Calculated properties

| Compound | Symmetry | Case | Theory | Remark | Result |
|---|---|---|---|---|---|
| tetragonal Th3Te (thorium telluride) | P4/nmm | - | r²SCAN | - | average surface energy γ_avg of the Wulff particle 0.50 J/m^2; largest {hkl} Wulff area fraction 63 %; flatness of the equilibrium crystal habit 3.34; elongation ratio of the Wulff shape 1; Wulff shape sphericity Ψ 0.71; 5 nm particle formation energy -0.335 eV atom⁻¹ |
| tetragonal Ba3O4 | P4/nmm | - | r²SCAN | - | elastic shear modulus 36 GPa; Young's modulus of elasticity 93 GPa |
| monoclinic Ba2FeS4 (barium iron sulfide) | P2_1/m | - | r2SCAN+rVV10 | - | elastic shear modulus 19 GPa; Young's modulus of elasticity 51 GPa |
| cubic tin(II) tungstate | - | - | GGA-PBEsol | - | density ρ 6.24 g/cc; energy above the convex hull of competing phases 48 meV/atom |
| trigonal Y2CsAsTe2 | P-3m1 | - | r2SCAN+rVV10 | - | net spin moment 0.00 μB per atom |
| tetragonal intermetallic Nd2Co2Al | P4/mbm | - | r²SCAN | - | density ρ 6.98 g/cc; energy above the convex hull of competing phases 144 meV/atom; N(EF) 0.91 per eV per atom |
| monoclinic Li6TlSn8Br24 (lithium thallium tin bromide) | C2 | (010) slab | r²SCAN | - | surface energy per unit area 0.09 J/m^2 |
| tetragonal Hf2Zr3Ge5 (hafnium zirconium germanide) | I4/mmm | - | r²SCAN | - | elastic shear modulus 54 GPa; Young's modulus of elasticity 140 GPa |
| tetragonal Ga14ZnGeN16 | P-4m2 | - | HSEsol | - | cell volume per atom 11.2 Å^3/atom |
| YTiSi | I4/mmm | interstitial N | r²SCAN | - | binding energy (BE) of one additional N atom 3.69 eV; effective volume of one added nitrogen atom 0.5 Å³; change in total magnetic moment of the cell on adding one N atom -3.57 μ_B |
| hexagonal intermetallic Rh2HfSn | P6_3/mmc | (11-20) slab | r²SCAN | - | work function Φ 4.52 eV |
| monoclinic Pt9Ba2Si5Sb | C2 | - | GGA-PBEsol | - | ΔHf -0.77 eV atom⁻¹ |
| monoclinic CuSbTe | Cm | - | r²SCAN | - | theoretical VBM–CBM gap 0.00 eV |
| TlSe-type GaInSe2 | - | - | r2SCAN+rVV10 | - | net spin moment 0.00 μB per atom |
| tetragonal intermetallic ScGa3Al2 | P-4m2 | (001) slab | RPBE | - | DFT-RPBE adsorption energy E_ads of H 0.04 eV; E_ads of CO (RPBE) -0.30 eV; ΔE_H* − ΔE_CO* from RPBE 0.34 eV |
| orthorhombic SrMg2N2 (strontium magnesium nitride) | Pnma | (001) slab | r²SCAN | - | H2 adsorption energy ΔE_ads in the molecular state from r2SCAN -0.05 eV |
| triclinic Tl2GeO3 | P-1 | carriers: electrons | HSE06 with spin-orbit coupling where it matters, at 300 K | - | conduction-band DOS effective mass from HSE06 0.74 m0 |
| trigonal Na2Ba3O4 (sodium barium oxide) | P-3m1 | - | r2SCAN+rVV10 | - | ΔHf -2.29 eV atom⁻¹ |
| hexagonal CaW3N6 (calcium tungsten nitride) | P6_3/mcm | - | r²SCAN | - | density ρ 8.43 g/cc; energy above the convex hull of competing phases 303 meV/atom; E_coh 5.90 eV atom⁻¹; N(EF) 0.66 per eV per atom |
| Tb2Co2I | P63/mmc | - | r²SCAN | - | elastic shear modulus 31 GPa; Young's modulus of elasticity 80 GPa |
| Mg3BeGa8Te16 | P-4 | (111) surface | r²SCAN | - | surface energy per unit area 0.37 J/m^2 |
| K2Zr(PO4)2 | P-3 | - | G0W0 from r2SCAN | - | theoretical G0W0 band gap 8.23 eV |
| CrB-type yttrium monosilicide | Cmcm | - | r²SCAN | - | elastic shear modulus 70 GPa; Young's modulus of elasticity 168 GPa |
| Ba2SrAs2 | P21/c | - | r2SCANh | - | theoretical VBM–CBM gap 1.58 eV |
| cubic intermetallic ZrTiCo4 | F-43m | - | r²SCAN | - | density ρ 7.83 g/cc; energy above the convex hull of competing phases 63 meV/atom; E_coh 5.10 eV atom⁻¹; N(EF) 0.62 per eV per atom |
| GaRh2O6 | P42/mnm | - | r²SCAN | - | elastic shear modulus 103 GPa; Young's modulus of elasticity 270 GPa |
| monoclinic WSi2O6 | C2/c | - | r2SCAN+U | the crystal is unstable | energy cost of O2 loss 5.21 eV per molecule |
| orthorhombic intermetallic Sc2Pt5Al | Pbam | - | r²SCAN | - | cell volume per atom 15.8 Å^3/atom |
| Ag3Al5S9 | Cc | P on S's site | r2SCAN+rVV10, against HSE06's band edges | - | EA − EV of the dopant 0.48 eV; depth of the deepest CTL from the closest band edge 0.48 eV |
| Ti3Os5Ge2 | P4/mbm | - | r²SCAN | - | density ρ 13.55 g/cc; energy above the convex hull of competing phases 353 meV/atom; E_coh 6.41 eV atom⁻¹; N(EF) 0.22 per eV per atom |
| cubic intermetallic PtHgCd2 | Fm-3m | (111) slab | r2SCAN+rVV10 | - | work function Φ 4.38 eV |
| tetragonal KNi10Si5 (potassium nickel silicide) | P4/m | - | r²SCAN | - | ΔHf -0.31 eV atom⁻¹ |